## Fe3GaC [R-3m, #166]
r2SCAN results
logarithmic volume derivative of the magnetic moment: 1.16
inverse volume compressibility: 155 GPa